Formula; Functional; Remark; Activation barrier from the adsorbed reactant [eV]
the reaction TiH(NH)F* → Ti(NH)F* + H* on N/Ti-terminated TiN(100); rev-vdW-DF2; this method missed its lab check; 1.45
dissociation of cyclo[CH(SiCl2)CHCHCHCH]* into cyclo[CH(SiCl)CHCHCHCH]* and Cl* on the Si-terminated IrSi(011) surface (axes b < a < c); RPBE//rev-vdW-DF2; -; 0.34
reaction Al(N(CH3)2)* → Al* + N(CH3)2* on Al-terminated θ-CuAl2(001); r2SCAN+rVV10//rev-vdW-DF2; the same calculation in rev-vdW-DF2 missed its lab check; 0.73
B–N bond cleavage in adsorbed BN, leaving B* and N*, on Al3Ta(110) with Al termination; optB88-vdW//rev-vdW-DF2; the same calculation in rev-vdW-DF2 missed its lab check; 1.91